Computed values

cyclo[CCCCHCHCH](ads) on Ru(10-15)
functional: r2SCAN+rVV10//rev-vdW-DF2
remark: the same calculation in rev-vdW-DF2 missed its lab check
formation energy relative to CH₄(g) and H₂(g): 6.66 eV

low quartz (silica), (N_O + P_Si) complex, charge +1, spin 1/2, about C1 symmetry, nucleus: O with 1 P at 1.53 Å and 1 Si at 1.68 Å, 2.53 Å from the atom with the most spin
functional: DD-PBE0 on HSE06 geometries
¹⁷O Fermi contact term: -4.77 MHz
anisotropic ¹⁷O hyperfine coupling constant b (A∥ = a + 2b): -6.12 MHz
nuclear quadrupole coupling constant of ¹⁷O: -7.41 MHz
spin-up minus spin-down electron count in the atom's Voronoi cell: 0.029 electrons

zinc-blende AlAs [F-43m], interstitial N
functional: DD-RSH-CAM
remark: a lower state may be missing; this method missed its lab check
most positive stable charge: 1 e
lower end of the stable charge-state range: -3 e

gas-phase reaction CdEt2 → CdHEt + C2H4
functional: ωB97M(2)//PBE0-D3(BJ)
remark: not checked against measurements
heat of reaction at 298 K (ΔH, negative if exothermic): 91.5 kJ/mol

gaseous CoI2⁺, quintet, cation of: cobalt diiodide
functional: ωB97X-D3(BJ)
remark: a ground state's spin is unsure
distance between the central Co atom and a coordinating I atom: 2.404 Å
angle between two Co–I bonds: 180 degrees

amorphous Al2O3 with 7.2 OH per nm², bis(ethylcyclopentadienyl)ruthenium adsorbed on a full inhibitor layer of butylphosphonic acid (bound by BuPO3H2 + OH* → PC4H10O3* + H2O; 5.4 per nm²), less one molecule per cell,, 1.11 nm² cell
functional: HSE06-D3(BJ)//r2SCAN+rVV10
remark: not checked against measurements; one patch of a glass that a learned potential made; the reference layer relaxed to a lower form; the slab has a lower form
molecular adsorption energy (negative if bound): -0.81 eV

nickel [Fm-3m], gold impurity atom on the (111) facet, Au adatom at an fcc hollow site on the terrace, unreconstructed vicinal (557) surface, A-type steps, terrace width 12.0 Å, one Au per 7.3 Å of step length
functional: r2SCAN+rVV10 on rescaled PBEsol geometries
Au magnetic moment: 0.1 μ_B

aqueous conversion of [In(C5H7O2)(H2O)4]²⁺ (octahedral, singlet, ligand bound by 2 carbonyl O) to [In(C5H7O2)(H2O)5]²⁺ (pentagonal bipyramidal, singlet, ligand bound by 2 carbonyl O), balanced by liquid water; ligand, in any protonation state: acetylacetonate
functional: ωB97M-V/SMD//B3LYP-D4 with 12 explicit outer waters and a learned potential's vibrations
remark: not checked against measurements; unsure by about 10 kJ/mol
ΔG° at 25 °C: 24.0 kJ/mol

wurtzite AlN with Be on 2.08% of the cation sites and O on 2.08% of the anion sites, stress-free, one quasi-random Al47BeN47O cell
functional: DFT (LDA)
open-circuit longitudinal sound velocity along the c axis: 10.98 km s⁻¹

oxygen vacancy (V_O) in amorphous indium gallium oxide with In:Ga = 1:1, structure 6, 180 atoms per cell
functional: HISS + transition-state theory with r2SCAN prefactors
remark: a learned potential made the glass; not checked against measurements
diffusion activation energy of the defect (charge state +2, 100–400 °C): 1.67 eV
log10 of the pre-exponential factor of the diffusion coefficient in cm²/s, q = +2, from 100 to 400 °C: -0.9

elementary step CH₃N(CH)CHCHNCH₃* → CH₃NCHCH* + CH₃NCH* on CoSi(100) with mixed Co/Si termination
functional: harmonic transition-state theory on optB88-vdW//rev-vdW-DF2
remark: the same calculation in rev-vdW-DF2 missed its lab check on barriers
log10(k_f/s⁻¹) at 200 °C: 0.8
log10(k_f/s⁻¹) at 300 °C: 2.9
log10(k_f/s⁻¹) at 400 °C: 4.4
300 °C reverse rate constant per site at unit coverages, log10(k/s⁻¹): -0.7

amorphous HfO₂ with 6.7 OH groups/nm², surface O atom (bonded to 3 Hf; 3.9 Å below the adsorbate-free surface's top heavy atom) beside intact adsorbed Si(OEt)4, θ = 0.84 nm⁻²
functional: PBEsol ΔSCF on r2SCAN+rVV10 geometries
remark: its lab check passed, but had no case like this; one small patch, and a learned potential made the glass; a bond of the surface opens
O 1s XPS peak position on a binding-energy scale zeroed at the adsorbate-free surface's vacuum level and calibrated with one measured line: 534.27 eV
oxygen 1s core-electron binding energy shift (ΔCEBE) from the same level in the substrate: -0.24 eV